Computed values

Task: estimate the the RPA on formation and cohesion (on r2SCAN's orbitals) result for WC-type VN.
Answer: ΔE_f^RPA -1.18 eV atom⁻¹
As measured, VN (Fm-3m) has a formation enthalpy of -52 kcal/mol (298 K).